DFT results

| Crystal | Symmetry | Case | Method | Result |
|---|---|---|---|---|
| InAl6N7 | R3m | -0.5% uniaxial strain along [0001] | r2SCAN meta-GGA | static relative permittivity 8.6 |
| Ag5Sn | C2 | - | DFT (PBEsol) | average volume per atom 17.6 Å^3/atom |